We ran DFT-LDA on ZrTi2VSi4 [Pmm2] and found that its volume per atom is 14.7 Å^3/atom.
When SnSi3C4 [Pmm2] is calculated with rev-vdW-DF2, the volume per atom is 14.9 Å^3/atom.
When ZrCoF6 [Fm-3m] (fixed CrZrF6 cell) is calculated with GGA-PBE, the net magnetization is 0.38 Bohr magnetons per atom.
We ran GFN1-xTB (tight binding) on SiGe [P3m1] (+1.5% biaxial strain in the (0001) plane) and found that its lowest Γ-point phonon frequency excluding acoustic modes (imaginary reported as negative) is 58.39 cm⁻¹.
When RuTiO4 [P-421m] (uniaxial strain ∥ [001]: -0.5%) is calculated with GGA-PBE (remark: without LO-TO splitting), the top zone-centre optical mode is 701 cm⁻¹.
When fcc Ru is calculated with LAK, the DOS at EF is 1.108 states/eV per atom and the average Fermi velocity is 6.712 10⁵ m/s.
When GaInSc2Se6 [P-3m1] is calculated with PW91 (remark: doubtful: it includes the strain energy of another functional's geometry), the ΔHf is -0.92 eV atom⁻¹.
When TiZrBa2O6 [Fm-3m] (under 10 GPa pressure) is calculated with PET-MAD-S 1.6 (machine-learned potential), the volume per atom is 13.0 Å^3/atom.